DFT results

PET-MAD-S 1.6 (machine-learned potential) predicts that Ti2TaCu6 (P6/mmm) has a mean atomic volume of 13 Å3/atom.
WC predicts that Ni6Pt2LaCaB2 (P6/mmm, hexagonal) ((0001) plane strained biaxially by -2%) has a mean atomic volume of 13 Å3/atom.
AK13 gives Al2NP (R3m) a median of the energy distribution of optical transitions of 6.471 eV.
r²SCAN+rVV10 gives C32H34N2O2Te2 (P-1, triclinic) a ΔHf of -0.1 eV per atom.